First-principles data

Rb3LuBr4Cl2 [P-1] was studied in GGA-PBEsol, where its mean electronic dielectric constant ε_∞ equals 2.753 and its directionally averaged long-wavelength refractive index equals 1.659.
Within r2SCAN+D3(BJ), ordered Ca₂Mg₀.₅Zn₀.₅PAs [Cm] is found to have a mean electronic dielectric constant ε_∞ of 8.098 and a directionally averaged long-wavelength refractive index of 2.846.
Ca₃PI₃ [Pmm2] was studied in GGA-PBEsol, where its mean electronic dielectric constant ε_∞ equals 4.375 and its directionally averaged long-wavelength refractive index equals 2.092.
Within r²SCAN, TlGeSbI₆ [P312] is found to have a mean electronic dielectric constant ε_∞ of 6.084 and a directionally averaged long-wavelength refractive index of 2.466.
Na2SnCl5F [Cm] was studied in r2SCAN+D3(BJ)-ATM, where its mean electronic dielectric constant ε_∞ equals 2.744 and its directionally averaged long-wavelength refractive index equals 1.656.
Mg₅ZnTeS₂Se₃ [P1] was studied in r²SCAN, where its mean electronic dielectric constant ε_∞ equals 4.549 and its directionally averaged long-wavelength refractive index equals 2.133.
Zn₄InGaO₇ (zinc indium gallium oxide) [P6₃/mmc] (+2.4% equibiaxial strain in (0001)) was studied in GGA-PBEsol (remark: doubtful), where its mean electronic dielectric constant ε_∞ equals 4.889 and its directionally averaged long-wavelength refractive index equals 2.211.
Within r²SCAN, SiGeN₂O [P1] is found to have a mean electronic dielectric constant ε_∞ of 3.655 and a directionally averaged long-wavelength refractive index of 1.912.
MoW3O12 [Pm] was studied in GGA-PBEsol (remark: doubtful), where its mean electronic dielectric constant ε_∞ equals 6.005 and its directionally averaged long-wavelength refractive index equals 2.450.
SrAu₂O₂ (strontium gold oxide) [I4₁/amd] was studied in r²SCAN, where its mean electronic dielectric constant ε_∞ equals 6.145 and its directionally averaged long-wavelength refractive index equals 2.479.
Within r2SCAN+D3(BJ)-ATM, RbGeSbBr₆ [P312] (+2% uniaxial deformation along [0001], cell otherwise fixed) is found to have a mean electronic dielectric constant ε_∞ of 3.736 and a directionally averaged long-wavelength refractive index of 1.933.
Within GGA-PBEsol, Na₂TeSOF₄ [Cm] is found to have a mean electronic dielectric constant ε_∞ of 2.660 and a directionally averaged long-wavelength refractive index of 1.631.
Within DFT-LDA, RbScGeBr₆ [P312] is found to have a mean electronic dielectric constant ε_∞ of 3.765, a directionally averaged long-wavelength refractive index of 1.940 and a linear birefringence (e-ray index minus o-ray index) of -0.318.
InB₄PSb₄ [I4̄] was studied in r²SCAN, where its mean electronic dielectric constant ε_∞ equals 13.88 and its directionally averaged long-wavelength refractive index equals 3.726.
CsRb₃TlBr₅ (cesium rubidium thallium bromide) [P1] was studied in GGA-PBEsol, where its mean electronic dielectric constant ε_∞ equals 2.991 and its directionally averaged long-wavelength refractive index equals 1.729.
Within GGA-PBEsol, ordered In₀.₅Al₀.₅P₀.₇₅As₀.₂₅ [R3m] (under uniaxial strain of +2% in the [0001] direction) (remark: doubtful) is found to have a mean electronic dielectric constant ε_∞ of 10.27 and a directionally averaged long-wavelength refractive index of 3.205.
SrCa3O4 [Pm-3m] (+3% biaxial strain in the (001) plane) was studied in EV93, where its mean electronic dielectric constant ε_∞ equals 3.647, its directionally averaged long-wavelength refractive index equals 1.910 and its linear birefringence (e-ray index minus o-ray index) equals 0.014.
Within GGA-PBEsol, Y4Te3Se2S2 [C2] is found to have a mean electronic dielectric constant ε_∞ of 9.157 and a directionally averaged long-wavelength refractive index of 3.026.
NaAcSeTe [R3m] was studied in r2SCAN+D3(BJ), where its mean electronic dielectric constant ε_∞ equals 5.448, its directionally averaged long-wavelength refractive index equals 2.334 and its linear birefringence (e-ray index minus o-ray index) equals -0.215.
Al₇P₅As₂ [R3m] was studied in AK13, where its mean electronic dielectric constant ε_∞ equals 6.666, its directionally averaged long-wavelength refractive index equals 2.582 and its linear birefringence (e-ray index minus o-ray index) equals -0.001.
magnesium germanium nitride (MgGeN₂) [R3̄m] was studied in EV93, where its mean electronic dielectric constant ε_∞ equals 5.978, its directionally averaged long-wavelength refractive index equals 2.445 and its linear birefringence (e-ray index minus o-ray index) equals -0.197.
Within r2SCAN+D3(BJ)-ATM, ordered MgBr₀.₂₅Cl₀.₂₅I₁.₅ [Cm] is found to have a mean electronic dielectric constant ε_∞ of 3.653 and a directionally averaged long-wavelength refractive index of 1.911.
Within SG4, Li₂ZnBr₂Cl₂ [Cmm2] is found to have a mean electronic dielectric constant ε_∞ of 2.887 and a directionally averaged long-wavelength refractive index of 1.699.
Within GGA-PBEsol, InGaAlBP₄ [I4̄] (remark: doubtful) is found to have a mean electronic dielectric constant ε_∞ of 10.87 and a directionally averaged long-wavelength refractive index of 3.297.